First-principles data

Crystal  Symmetry  System  experiment  Method  Remark  Result
CuSnCl3  R-3c  (10-14) surface  -  r2SCAN+rVV10  -  surface energy 0.2 J/m²
BNO4  P21  -  -  DFT-HSE06  -  theoretical band gap 4.2 eV
Sr4CoN3  C2/m  -  -  DFT-r2SCAN  the magnetic order is undecided  largest atomic moment 2.06 μB; magnetisation 0.00 T; size of the spin polarisation at Fermi level 0.00 %; lead of parallel spins over the best other order -11 meV per magnetic atom
silicon ditelluride (SiTe2)  Ibam, orthorhombic  -  SiTe2 (CdI2 type, P-3m1): density 4.39 g/cm³ (pycnometry)  DFT-r2SCAN  -  density 4.17 g/cm³; energy above competing phases 24 meV/atom; cohesive energy 3.15 eV/atom
RhNiSe4  P2_1/c, monoclinic  j: 0.2, double counting: fixed, bands: r2scan, kelvin: 600  -  r2SCAN+DMFT at 600 K with J = 0.2 eV and a fixed double counting  -  magnetic ions' share of the states at the poorer edge of the gap by DMFT, taken as 0 if there is no gap or a wide band sets it 0.00 %
IrCo2O4  P-3m1, trigonal  -  -  r2SCAN+U  -  volume 11 Å³ per atom
Nb3Fe8Zn  P3m1  -  -  DFT-r2SCAN  -  resistivity times mean free path 30.5 10⁻¹⁶ Ω m²; resistivity times mean free path, along the best axis 29.1 10⁻¹⁶ Ω m²; resistivity times mean free path, along the worst axis 33.8 10⁻¹⁶ Ω m²; spin polarisation of the current, negative for the minority spin 0.00 %
Cu4RbCsF12  Pmn2_1, orthorhombic  (010) face  -  r2SCAN+rVV10  -  surface energy 0.6 J/m²
ZrBaO2  P4mm, tetragonal  -  -  DFT-r2SCAN  -  energy of formation -3.0 eV per atom
Pb2Ba2Na4Te3  R-3m, rhombohedral  -  -  HSE06 with spin-orbit coupling  -  excess of the least direct gap over the band gap by HSE06 with spin-orbit coupling 0.10 eV; narrowing of HSE06's band gap by spin-orbit coupling -0.26 eV; band gap by HSE06 without spin-orbit coupling 0.00 eV
AuPdZrYBa  Pmmn, orthorhombic  -  -  DFT-r2SCAN  -  volume 28 Å³ per atom
In2SbTe5  P-3m1, trigonal  -  -  r2SCAN+rVV10  -  theoretical band gap 0.2 eV
penroseite (nickel diselenide)  -  -  density 6.72 g/cm³ (pyrite, powder, 298 K, pycnometry)  r2SCAN+rVV10  -  density 6.69 g/cm³; energy above competing phases -42 meV/atom; cohesive energy 3.78 eV/atom; states at Fermi level 0.18 per eV per atom
AlCoMn  Imma, orthorhombic  -  -  DFT-r2SCAN  -  net moment 0.0 μB per atom
RuHfCa2O6  Cc, monoclinic  (010) face  -  DFT-r2SCAN  -  ionization potential 4.7 eV
NiCoSi  Pnma, orthorhombic  double counting: fixed, bands: pbesol, kelvin: 600  -  PBEsol+DMFT at 600 K with a fixed double counting, paramagnetic  -  paramagnet's gap by DMFT 0.0 eV; mass enhancement by DMFT 1.50; electronic heat capacity coefficient γ by DMFT, per formula unit 9.5 mJ/(mol K²); paramagnet's largest lasting local moment along one axis by DMFT 0.30 μB; largest instantaneous local moment along one axis by DMFT 1.40 μB